When Nb4ZnC3 (space group P63/mmc) is calculated with r2SCAN, the density is 7.63 g/cm³, the energy above competing phases is 42 meV/atom, the cohesive energy is 6.83 eV/atom and the states at Fermi level is 0.16 per eV per atom. When AgReN2 (space group P-6m2) is calculated with r2SCAN, the density is 11.39 g/cm³, the energy above competing phases is -11 meV/atom and the cohesive energy is 5.00 eV/atom. We ran r²SCAN+rVV10 on InVO2F4 (space group P2_1/m) and found that its density is 3.86 g/cm³, its energy above competing phases is 72 meV/atom and its cohesive energy is 4.79 eV/atom. When Ba2SrLaRu2Ta2O12 (space group P4_2/nnm) is calculated with r2SCAN, the density is 7.99 g/cm³, the cohesive energy is 6.42 eV/atom and the states at Fermi level is 0.277 per eV per atom. When Ti2Re2Rh2AlSi2 (space group I4/mmm) is calculated with r2SCAN, the density is 10.03 g/cm³, the energy above competing phases is 81 meV/atom, the cohesive energy is 6.15 eV/atom and the states at Fermi level is 0.34 per eV per atom. When V2B3 (space group Cmcm) (spin polarization neglected) is calculated with r2SCAN, the density is 5.42 g/cm³, the cohesive energy is 6.43 eV/atom and the states at Fermi level is 0.386 per eV per atom. When CuAlSe2 (space group Pmc21) is calculated with r²SCAN+rVV10, the density is 4.83 g/cm³, the energy above competing phases is 12 meV/atom and the cohesive energy is 4.04 eV/atom. Experimentally, CuAlSe2 (chalcopyrite, I-42d) has a density of 4.7 g/cm³. We ran r²SCAN+rVV10 on CsSrSb (space group P4/nmm) and found that its density is 4.01 g/cm³, its energy above competing phases is -49 meV/atom and its cohesive energy is 2.83 eV/atom. We ran r²SCAN+rVV10 on NdAgCl4 (space group C2/c) and found that its density is 4.29 g/cm³. When Cs2Rh2Cu4P5 (space group I4/mmm) is calculated with r2SCAN, the density is 5.57 g/cm³, the energy above competing phases is 38 meV/atom, the cohesive energy is 3.91 eV/atom and the states at Fermi level is 0.36 per eV per atom. When Ni2CuSi (space group I4/mmm) is calculated with PBEsol, the density is 8.13 g/cm³, the energy above competing phases is 60 meV/atom and the states at Fermi level is 0.51 per eV per atom. We ran r2SCAN on Tl2UO4 (space group I4/mmm) and found that its density is 8.98 g/cm³, its energy above competing phases is 13 meV/atom and its cohesive energy is 5.26 eV/atom. We ran LDA on VCuSi (space group P4/nmm) and found that its density is 6.55 g/cm³, its energy above competing phases is 57 meV/atom and its states at Fermi level is 0.23 per eV per atom. When La2Ir (space group C2/m) (no spin) is calculated with r2SCAN, the density is 8.15 g/cm³, the cohesive energy is 5.68 eV/atom and the states at Fermi level is 0.953 per eV per atom. When Mg2ZnO3 (space group P-3m1) is calculated with r²SCAN+rVV10, the density is 4.79 g/cm³ and the cohesive energy is 4.86 eV/atom. When MgMn3Au2Te12 (space group P2/m) is calculated with r2SCAN, the density is 6.67 g/cm³, the energy above competing phases is 24 meV/atom, the cohesive energy is 2.85 eV/atom and the states at Fermi level is 0.23 per eV per atom. We ran r2SCAN on SmIrIn (space group Pnma) and found that its density is 11.56 g/cm³, its energy above competing phases is -12 meV/atom and its states at Fermi level is 0.55 per eV per atom. We ran r2SCAN on FeCoB8 (space group P2/m) and found that its density is 4.66 g/cm³, its cohesive energy is 5.95 eV/atom and its states at Fermi level is 0.19 per eV per atom. We ran r2SCAN on TiSi2As2SeS (space group Pnma) and found that its density is 3.72 g/cm³, its energy above competing phases is 34 meV/atom and its cohesive energy is 4.25 eV/atom. When CaYAlTiO6 (space group P-1) is calculated with r2SCAN, the density is 4.68 g/cm³, the energy above competing phases is 8 meV/atom and the cohesive energy is 6.69 eV/atom. When Zr2As (space group Pnnm) (spin polarization neglected) is calculated with r²SCAN+rVV10, the density is 7.01 g/cm³, the cohesive energy is 6.08 eV/atom and the states at Fermi level is 0.558 per eV per atom. When perovskite LaScO3 is calculated with r²SCAN+rVV10, the density is 5.83 g/cm³, the energy above competing phases is -72 meV/atom and the cohesive energy is 7.28 eV/atom. When LaScO3 (Pnma) is measured, the density is 5.786 g/cm³ (perovskite, from unit-cell volume). We ran r²SCAN+rVV10 on (NH4)2Cd(NH3)2(C2O4)Cl2 (space group P2/c) and found that its density is 2.24 g/cm³, its energy above competing phases is 26 meV/atom and its cohesive energy is 3.84 eV/atom. When CaAs2O6 (space group P-31m) is calculated with r²SCAN+rVV10, the density is 4.64 g/cm³, the energy above competing phases is -84 meV/atom and the cohesive energy is 4.82 eV/atom. When Ta7Al (space group Im-3m) is calculated with r2SCAN, the density is 15.21 g/cm³, the energy above competing phases is 57 meV/atom, the cohesive energy is 7.43 eV/atom and the states at Fermi level is 0.96 per eV per atom. We ran r2SCAN on AlZr6N8 (space group Fm-3m) and found that its density is 6.24 g/cm³, its energy above competing phases is 61 meV/atom, its cohesive energy is 6.85 eV/atom and its states at Fermi level is 0.13 per eV per atom. When ZnGeO3 (space group P4/mbm) is calculated with r²SCAN+rVV10, the density is 4.07 g/cm³, the energy above competing phases is 179 meV/atom and the cohesive energy is 4.49 eV/atom. We ran r2SCAN on TiTaAuN (space group P-3m1) and found that its density is 13.09 g/cm³, its energy above competing phases is 67 meV/atom, its cohesive energy is 6.20 eV/atom and its states at Fermi level is 0.65 per eV per atom. We ran r²SCAN+U on olivine-type LiMgAsO4 and found that its density is 3.75 g/cm³. We ran r2SCAN on Bi3Cu3O11 (space group Pn-3) and found that its density is 8.87 g/cm³, its energy above competing phases is 167 meV/atom, its cohesive energy is 3.63 eV/atom and its states at Fermi level is 0.14 per eV per atom. When ThCuAu8 (space group Cmcm) is calculated with r2SCAN, the density is 16.82 g/cm³, the energy above competing phases is 45 meV/atom, the cohesive energy is 4.00 eV/atom and the states at Fermi level is 0.24 per eV per atom. We ran r2SCAN on CsBiO2 (space group C2/c) and found that its density is 6.32 g/cm³, its energy above competing phases is -16 meV/atom and its cohesive energy is 3.62 eV/atom.